Formula; Symmetry; Case; Method; Remark; Result
HfZrS2Se2; P21/m; neutral selenium-on-hafnium antisite defect (Se_Hf), 24-atom cell, μ_i = μ_i(pure element); optB88-vdW; doubtful: it includes the strain energy of another functional's geometry; energy of formation 5.62 eV
Mo3SnS4Se4; P3m1; substitutional arsenic on the sulfur site (As_S) (site 2 of 4), 1 of 12 replaced; SG4; -; density of states within about 0.4 eV of the Fermi energy 0.224 states/eV per atom
Al2Ge2O7; P21/m; substitutional antimony on the germanium site (Sb_Ge) (site 1 of 2), 1 of 8 replaced; HSE06; -; "computed max. energy gap near E_F 2.524 eV; computed energy gap between occupied and unoccupied states 1.410 eV; net spin magnetic moment per cell 1 μB; largest on-site spin moment 0.203 μB"
LiAuC2; P-6m2; -; PET-OMAD-S (machine-learned potential); -; mean atomic volume 15.8 Å³ per atom
LiCaCoH6; F-43m; (110) surface, 4.7 Å film; HSE06; -; "film thickness t from the outermost nuclear positions 4.173 angstrom; minimum distance between any two atoms 1.504 angstrom"
Zr2Sn2S7Se; Pm; neutral zirconium self-interstitial (Zr_i), 24-atom cell, μ_i = μ_i(pure element); TPSS; doubtful: it includes the strain energy of another functional's geometry; energy of formation -3.25 eV
PtRh3Al4; Im-3m; -; SOGGA; -; "density of states within about 0.4 eV of the Fermi energy 0.463 states/eV per atom; frequency of the highest optical mode at Γ in the computed cell 337.4 1/cm"
LaZn4; Cmcm; neutral zinc vacancy (V_Zn) (site 1 of 3), supercell of 30 atoms; PBEsol; -; density of states within about 0.4 eV of the Fermi energy 0.646 states/eV per atom
Mg4Bi3; I-43d; neutral bismuth vacancy (V_Bi), supercell of 28 atoms; HSE12s+SOC; -; density of states within about 0.4 eV of the Fermi energy 0.247 states/eV per atom
La3Pt2NiIn3; P31m; -; SOGGA; doubtful: the average over energy may be far from the value at the Fermi level itself, and can even change the other way; density of states within about 0.4 eV of the Fermi energy 0.680 states/eV per atom
CaY2In9; P4/mmm; neutral interstitial oxygen (O_i), supercell of 24 atoms; rMS-RPBEl; -; density of states within about 0.4 eV of the Fermi energy 0.411 states/eV per atom
Y2Ni6B; Fm-3m; (111) slab, slab thickness = 13.4 Å; HSE06; -; computed energy gap 0.00 eV
Nb3S5; P1; -; mBJ; -; computed energy gap between occupied and unoccupied states 0.000 eV
MgLaAg2; P63/mmc; substitutional gold on the silver site (Au_Ag), 1 of 16 replaced; PBEsol; -; density of states within about 0.4 eV of the Fermi energy 0.704 states/eV per atom
CaLaPd5As2; P4/mmm; neutral arsenic self-interstitial (As_i), supercell of 36 atoms; PBEsol; -; density of states within about 0.4 eV of the Fermi energy 0.389 states/eV per atom
Ti3Pd2; P4/mmm; (110) slab, slab thickness = 8.0 Å; r²SCAN; doubtful: two programs disagree under PBEsol; largest on-site spin moment 1.357 μB
Tl2ReCl2Br4; C2/m; (001) slab, slab thickness = 11.8 Å; PBEsol; not the ground state; surface energy per unit area 0.07 J/m²
Cu2Al5; I4/mmm; -; GAM; -; density of states within about 0.2 eV of the Fermi energy 0.360 states/eV per atom
Ag2In3; C2/m; (100) slab, slab thickness = 9.0 Å; optB88-vdW; -; surface energy per unit area 0.50 J/m²
dititanium carbide (Ti2C); I41/amd; substitutional sodium on the titanium site (Na_Ti), 1 of 16 replaced; SevenNet-0 (machine-learned potential); -; substitution energy 3.36 eV
BaSrAl4; F-43m; neutral Al vacancy, 24-atom cell; LAK; -; density of states within about 0.4 eV of the Fermi energy 0.465 states/eV per atom
MgTiAu4; Cmmm; (010) surface, 8.6 Å film; WC; -; electron work function 4.89 eV
InAl2BP4; Amm2; substitutional beryllium on the boron site (Be_B), 1 of 4 replaced; r2SCAN+D3(BJ)-ATM; -; "computed max. energy gap near E_F 0.969 eV; computed energy gap between occupied and unoccupied states 0.000 eV"
NaCuBrI; P3m1; (11-20) slab, slab thickness = 4.3 Å; HSE06; -; "average nearest-neighbor distance ⟨d_NN⟩ 2.529 angstrom; film thickness t from the outermost nuclear positions 2.526 angstrom; minimum distance between any two atoms 2.406 angstrom"